First-principles data

[HSE06 on r²SCAN+rVV10 geometries] WS2 (2H polytype, P63/mmc) containing 7.7×10²⁰ P atoms per cm³ on 2.08% of its S lattice sites, layered bulk, periodic dopants (q = 0), undoped r2SCAN+rVV10 cell, w/o SOC (remark: not checked against measurements): VBM shift upon doping, with host-core alignment = 0.164 eV, spectral weight retained by the valence band edge = 94 %, phosphorus character of the valence band edge = 3.7 %, change in CBM energy due to doping, with the host atom cores as reference = 0.030 eV, unfolded spectral weight of the conduction band minimum = 98 %, P character of the CBM = 0.2 %